According to r2SCAN meta-GGA, Y6UO12 (space group #148) has a computed smallest direct gap of 2.20 eV.
At the HSE06 hybrid DFT level, NdSmS3 (space group Pnma) (remark: 4f levels left out) shows a computed smallest direct gap of 1.51 eV and a computed energy gap including spin-orbit interaction of 1.45 eV.
Experiment gives SnWO4 (β, P213) a band gap of 2.7 eV (approximate). According to HSE06 hybrid DFT, tin tungstate (SnWO4) (space group #52) has a computed smallest direct gap of 2.15 eV.
At the HSE06 hybrid DFT level, BiZrO4 (space group #2) shows a computed smallest direct gap of 2.26 eV.